Simulation summary

Task: estimate the PBEsol result for Mo4Rh8Co3Ir (Cm, #8).
Answer: ΔE_f -0.21 eV per atom

Q: What does MACE-MPA-0 (machine-learned potential) give for In3Sb2As (I-4m2, #119)?
A: The ΔE_f is -0.15 eV per atom.

Q: What does PBEsol give for Mo2ZnN (P6_3/mmc, #194)?
A: The ΔE_f is -0.20 eV per atom.

Q: What does PET-OMat-S (machine-learned potential) give for LuRhH6 (R-3m)?
A: The ΔE_f is -0.36 eV per atom.

Task: estimate the LDA result for BaSr3Au4Sn4 (C2/m) (remark: doubtful: it relaxed to a cell whose proportions differ from the given one's by over 8%).
Answer: ΔE_f -0.74 eV per atom

Q: What does MACE-MPA-0 (machine-learned potential) give for CoSnNi6 (P4/mmm)?
A: The ΔE_f is -0.06 eV per atom.

Q: What does SevenNet-l3i5 (machine-learned potential) give for dicobalt boride (Pnma, #62) (remark: doubtful: it relaxed to a cell whose proportions differ from the given one's by over 8%)?
A: The ΔE_f is -0.25 eV per atom.

Task: estimate the r²SCAN+SOC result for Hf6SnBi2 (P-62c, #190) (remark: doubtful: it includes the strain energy of another functional's geometry).
Answer: ΔE_f -0.15 eV per atom

Task: estimate the PBEsol result for Ti3Ni3PtSb4 (Cm, #8).
Answer: ΔE_f -0.63 eV per atom

Q: What does SevenNet-0 (machine-learned potential) give for Ge2H6O2Se (Cmcm, #63) (remark: doubtful: it includes the strain energy of another functional's geometry)?
A: The ΔE_f is 0.00 eV per atom.

Task: estimate the rVV10 result for Nb2VReS8 (Imm2, #44).
Answer: ΔE_f -1.00 eV per atom

Task: estimate the MS0 result for SrCu2GeS4 (P3_221, #154).
Answer: ΔE_f -0.85 eV per atom